First-principles data

According to r2SCAN+rVV10, BaCu13 [Fm-3c] has a net moment of 0.0 μB/atom.